First-principles data

1. Co3Cu5Pt [Fmm2, #42]: MACE-MPA-0 (machine-learned potential) polycrystalline shear wave velocity 2.469 km/s, Debye temperature (elastic) 358.6 K
2. As5BiSb2Te6 [Pm, #6]: MACE-MPA-0 (machine-learned potential) polycrystalline shear wave velocity 1.550 km/s, Debye temperature (elastic) 167.2 K